Computed values

crystal	case	theory	remark	lower limit of log10 of the uptake rate on H-terminated Si(110) over that on SiO2 (400 °C)	lower limit of log10 of the uptake rate on H-terminated Si(110) over that on SiO2 (500 °C)	lower limit of log10 of the uptake rate on H-terminated Si(110) over that on SiO2 (600 °C)	upper limit of log10 of the uptake rate on H-terminated Si(110) over that on SiO2 (400 °C)	upper limit of log10 of the uptake rate on H-terminated Si(110) over that on SiO2 (500 °C)	upper limit of log10 of the uptake rate on H-terminated Si(110) over that on SiO2 (600 °C)
Si(110), with one H on each top Si atom versus amorphous SiO2 with 4.1 OH per nm²	initial uptake of PH3 with no inhibitor, precursor partial pressure 10 Pa	transition-state theory on optB88-vdW//r2SCAN+rVV10 (no better than guessing on published processes)	r2SCAN+rVV10 missed its lab check on sticking probabilities; first steps on ideal surfaces, not a film's selectivity; one patch of a glass that a learned potential made; the limits are for a further step that takes 1 s or no time; the slab has a lower form; this approach missed its lab check on selectivity	0.1	0.2	0.2	5.7	5.2	4.7